Calculated properties

Formula & Symmetry & Functional & Remark & Hole effective mass m$_{h}$* harmonically averaged over directions [m_e] \\
\hline
orthorhombic TaVO$_{5}$ & Cmcm & PBEsol & doubtful & 2.249 \\